Computed values

Calculations on NbW3RuC5 (P3m1) with PET-OMat-S (machine-learned potential) yield a V/N of 10.6 Å^3/atom.
With HSE06, we obtain for Ge3 S1 Te2 (Cm, no. 8) a calculated E_g (direct) of 1.109 eV.
With HSE03, we obtain for Bi2 In3 (P-3m1, no. 164) (in the unit cell of In3Sb2) a DOS near E_F (about ±0.2 eV) of 0.343 states/eV per atom.
Calculations on Al3 As1 Ga1 P1 Sb2 (Amm2, no. 38) with r2SCAN-L yield a formation energy from the elements of -0.38 eV per atom.
With PBEsol, we obtain for Ca2HfZrSbP3 (Pm) a V/N of 21.9 Å^3/atom.
With r²SCAN, we obtain for Al1 Pt4 Ta1 (F-43m, no. 216) a V/N of 16.4 Å^3/atom.
With PBEsol, we obtain for MgCdTe2 (Pmc21) a total (electronic + ionic) dielectric constant of 9.4.
Calculations on Ag3 F3 O3 W1 (R3, no. 146) with PET-OMat-S+D3(BJ) (machine-learned potential) yield an elastic stiffness coefficient c11 of -16.62 GPa, an elastic stiffness coefficient c12 of 85.39 GPa, an elastic stiffness coefficient c13 of -9.10 GPa, an elastic stiffness coefficient c33 of 40.88 GPa and an elastic stiffness coefficient c44 of -11.18 GPa.
Calculations on Ac1 Cs1 O2 (P63/mmc, no. 194) with LDA yield a formation energy from the elements of -2.80 eV per atom.
With r²SCAN, we obtain for Ca3 O6 Sc2 (I4/mmm, no. 139) (in the unit cell of Ca3Al2O6) (remark: without LO-TO splitting) a maximum zone-center phonon frequency (no LO-TO splitting) of 842 cm^-1.
With PET-OMAD-S (machine-learned potential), we obtain for Ta2RuRh (Fm-3m) (remark: without LO-TO splitting) a maximum zone-center phonon frequency (no LO-TO splitting) of 154 cm^-1.
Calculations on AgAuGa2Te4 (P1) with optB88-vdW (remark: doubtful: it includes the strain energy of another functional's geometry) yield a formation energy referenced to the P1 phases of AuGaTe2 and AgGaTe2 of 10.26 meV/atom.